DFT results

[r²SCAN] Sr2CaPd4Zn3 (space group P-4m2): volume = 21.2 Å³/atom
[r²SCAN] Cu2F6Ga (space group Pnnm): volume = 12.6 Å³/atom
[r2SCAN+rVV10 shifted to the HSE06 gap] LaAlTe3 (space group C2/m): refractive index (589 nm, 23° from c) = 3.38, refractive index along the b axis at 589 nm = 3.51, index of refraction at 24° to the a-axis for a wavelength of 589 nm = 3.56
[r²SCAN] Fe3Nb2Ru (space group P63/mmc): imaginary part of the dielectric constant due to interband transitions at 3 eV = 23, imaginary part of the dielectric constant due to interband transitions at 5 eV = 9.9
[HSE06] Al3AmO7Yb (space group Cmm2): calculated bandgap energy = 0.15 eV
[r²SCAN] Hf4C3As (space group P63/mmc): optical absorption per unit volume of a small spherical particle in water between 400 and 700 nm = 16 μm²/μm³, optical absorption per unit volume of a small spherical particle in water between 700 and 1350 nm = 6.0 μm²/μm³
[r²SCAN] HfTi2NiPd3As4 (space group Pm): volume = 16.6 Å³/atom
[r²SCAN] BiCuHf3 (space group C2/m): volume = 21.1 Å³/atom
[r²SCAN] SrRuSn4 (space group I4/mcm): volume = 26.8 Å³/atom
[r²SCAN] Y2Al3Si2 (space group C2/m): stiffness matrix element C11 = 193 GPa, stiffness matrix element C12 = 52.1 GPa, stiffness matrix element C13 = 30.2 GPa, stiffness matrix element C22 = 172 GPa, stiffness matrix element C23 = 63.3 GPa, stiffness matrix element C33 = 171 GPa
[r²SCAN] Fe2CoPt (space group I4/mmm): heat of formation = -0.18 eV atom⁻¹
[r2SCAN shifted to the HSE06 gap] BaF4Li (space group P-1): refractive index (589 nm, 47° from c) = 1.47, index of refraction at 589 nm along a principal axis tilted 40° from b = 1.77, index of refraction at 35° to the a-axis for a wavelength of 589 nm = 1.86
[r²SCAN] Pt4Ti3Zn2 (space group C2/m): ρλ along the worst axis = 21.1 ×10⁻¹⁶ Ω m²
[r²SCAN] CaLaIrGe2 (space group C2/m): avg. Bader charge (Ca) = 1.37 e, avg. Bader charge (La) = 1.59 e, avg. Bader charge (Ir) = -1.41 e, avg. Bader charge (Ge) = -0.78 e
[r²SCAN] Cr2Zr (space group Cmcm) (remark: metallic, and in good metals electrons carry most of the heat): K/G = 1.91, compressional wave velocity = 4.70 km s⁻¹, transverse elastic wave velocity v_t = 2.61 km s⁻¹, average speed of sound = 2.91 km s⁻¹, Debye temperature = 339 K, minimum lattice thermal conductivity κ_min = 0.85 W/m·K
[r²SCAN] AgInS4Zn2 (space group I-42m): average electron effective mass = 0.18 m_e
[r²SCAN] CsAgSiO3 (space group C2/m): distance between the nearest silicon and oxygen atoms = 1.60 Å, distance between the nearest silver and oxygen atoms = 2.06 Å, distance between the nearest cesium and oxygen atoms = 3.05 Å
[r²SCAN] Ba2O6PdTe (space group C2/m): stiffness matrix element C46 = -16.4 GPa
[r2SCAN+rVV10] K2MgSe4Zn2 (space group C2/m): average electron effective mass = 0.24 m_e
[r²SCAN] Na2Li2CeO4 (space group C2/m): ΔE_hull = 36 meV/atom, E_coh per atom = 4.70 eV atom⁻¹, volumetric mass density = 3.65 g/cm3
[r2SCAN+rVV10] AgBr5CaK2 (space group Cmc21): ΔE_hull = 7 meV/atom, E_coh per atom = 3.38 eV atom⁻¹, volumetric mass density = 3.78 g/cm3
[r²SCAN] ClF2HgRb (space group P4/mmm): principal EFG component V_zz at the Rb site = 2.34 ×10²¹ V/m², Rb-site field-gradient asymmetry parameter = 0.00, Rb quadrupolar coupling magnitude = 7.56 MHz, highest NQR transition frequency for Rb = 3.78 MHz, principal EFG component V_zz at the Cl site = 15.0 ×10²¹ V/m², Cl-site field-gradient asymmetry parameter = 0.00
[r²SCAN] Se6VZr3 (space group R-3): calculated bandgap energy = 0.00 eV
[r2SCAN+rVV10] CsLiTe2Zn (space group I-4m2): conduction-band effective mass parallel to the ab plane = 0.21 m_e, c-axis electron effective mass = 0.32 m_e
[r²SCAN] Ca2Ir2Mg (space group Immm): optical absorption per unit volume of a small spherical particle in water between 400 and 700 nm = 19 μm²/μm³, optical absorption per unit volume of a small spherical particle in water between 700 and 1350 nm = 6.1 μm²/μm³
[r²SCAN] PdPrSn (space group Pnma) (remark: metallic, and in good metals electrons carry most of the heat): K/G = 2.42, compressional wave velocity = 4.01 km s⁻¹, transverse elastic wave velocity v_t = 2.07 km s⁻¹, average speed of sound = 2.31 km s⁻¹, Debye temperature = 239 K, minimum lattice thermal conductivity κ_min = 0.55 W/m·K
[r2SCAN+rVV10 shifted to the HSE06 gap] CsNaTiSe3 (space group Cmcm): static refractive index n(0) = 2.39, high-frequency dielectric constant = 5.72, optical constant n at 589 nm = 2.89, long-wavelength birefringence = 0.270, birefringence at 589 nm = 0.791, direct absorption onset at α = 1 μm⁻¹ = 2.17 eV
[r²SCAN] CaF9Mg2Rb3 (space group P-3m1): average volume of rubidium atoms by Bader partitioning = 22.5 Å^3, average volume of calcium atoms by Bader partitioning = 11.1 Å^3, average volume of magnesium atoms by Bader partitioning = 4.6 Å^3, average volume of fluorine atoms by Bader partitioning = 14.6 Å^3
[HSE06] Ba4BrIN2 (space group R-3m): calculated bandgap energy = 1.92 eV
[HSE06] InTe3Y (space group Ama2): calculated bandgap energy = 1.43 eV
[r²SCAN] Ir2NiV (space group P4/mmm): magnitude of the V spin magnetic moment with spin-orbit coupling = 0.36 μ_B, magnitude of the Ni spin magnetic moment with spin-orbit coupling = 0.30 μ_B, magnitude of the Ir spin magnetic moment with spin-orbit coupling = 0.18 μ_B, net spin moment μ_S from a spin-orbit calculation = 0.25 μB per formula unit
[r²SCAN] Y2PdSi3 (space group Fmmm): avg. Bader charge (Y) = 1.73 e, avg. Bader charge (Pd) = -1.46 e, avg. Bader charge (Si) = -0.66 e